Simulation summary

We ran r²SCAN+rVV10 on the ligand transfer F* + SOCl2 → Cl* + SOFCl, which hands Cl to a top Zr atom (originally bonded to 6 F) on (-111) surface of β-ZrF4 (lateral cell area of 1.80 nm²) and found that its equilibrium length of the newly formed Cl-Zr bond in the optimized product structure is 2.45 Å.